Computed values

Formula, Symmetry, System, Method, Remark, Result
CaLa5In3, P-62m, -, r2SCAN, -, average Bader volume per Ca atom 17.9 Å3; average Bader volume per La atom 29.0 Å3; average Bader volume per In atom 44.6 Å3
Pd2PtZn8, C2/m, -, r2SCAN, -, nearest-neighbour spacing d(Zn–Zn) 2.53 Å; dNN(Pt–Zn) 2.55 Å; dNN(Pd–Zn) 2.58 Å
Al₃IrZr₃Si₂, "P-62m, #189", 193Ir Mössbauer spectrum, r2SCAN, -, isomer shift at Ir nuclei with respect to a metallic Ir absorber 0.91 mm/s
C₈H₁₂Br₄, "P2₁/c, #14", -, r2SCAN+rVV10, -, elastic constant C44 6.0 GPa; elastic constant C55 8.8 GPa; elastic constant C66 9.2 GPa; elastic constant C15 0.2 GPa; elastic constant C25 -0.9 GPa; elastic constant C35 2.4 GPa
K2HfIrO6, Fm-3m, -, HSE06, -, calculated Eg^dir 0.97 eV
CoTmSi, "Pnma, #62", -, r2SCAN, -, density of electronic states at εF 0.63 per eV per atom
ScAgF₄, "Cmmm, #65", -, r2SCAN, -, effective mass of electrons along the crystallographic a axis 0.63 m₀; electron effective mass along c 0.66 m₀; me*[010] 0.75 m₀
Ag3S2Br2, C2/m, -, r2SCAN, -, CIELAB lightness L* 40; CIE 1976 a* coordinate 5; b* (CIELAB color) -12; chroma C* 13
Cu₃Ba₂NaS₅, "C2/m, #12", -, r2SCAN, -, rigidity modulus 24.8 GPa; Young modulus 64.4 GPa; ν 0.30; crystal density 4.59 g/cm^3; inverse volume compressibility 53.1 GPa; universal anisotropic index 0.53
sternbergite (Fe₂AgS₃), "Cmce, #64", -, r2SCAN shifted to the HSE06 gap, -, a-axis refractive index at 589 nm 3.41; refractive index nb at 589 nm 3.33; refractive index along the c axis at 589 nm 3.03
Au₄Ag₄Sr₃, "Immm, #71", -, r2SCAN, -, unscreened free-carrier plasma energy ħω_p 4.35 eV; smallest principal Drude plasma energy ħω_p 3.36 eV; lowest plasmon energy ħω_pl 7.78 eV; −ε1/ε2 at 633 nm 0.76; solar absorptivity of the opaque material 38 %; light transmittance τv of a 10 nm layer 44 %
Zn₁₇Ho₂, "R-3m, #166", -, r2SCAN, 4f levels left out, calculated bandgap energy 0.00 eV
CuNiFe, "Imm2, #44", -, r2SCAN, -, dNN(Fe–Cu) 2.49 Å; dNN(Fe–Ni) 2.50 Å
C18H20CuN4O6, P-1, -, r2SCAN+rVV10, -, "electron occupation of the 2p subshell per nitrogen atom 3.4; nitrogen 2p band centre (filled states only, valence band top at zero) -4.79 eV; electron occupation of the 1s subshell per hydrogen atom 0.6; hydrogen 1s band centre (filled states only, valence band top at zero) -5.86 eV; electron occupation of the 3d subshell per copper atom 9.3; copper 3d band centre (filled states only, valence band top at zero) -2.21 eV"
Al₃Sc₃C, "Fd-3m, #227", -, r2SCAN, -, volume per atom 16.9 Å³/atom
RbHBrCl, "Cm, #8", -, HSE06, -, calculated Eg^dir 5.89 eV; calculated band-gap energy (incl. SOC) 5.75 eV; calculated minimum direct band gap with spin-orbit coupling 5.77 eV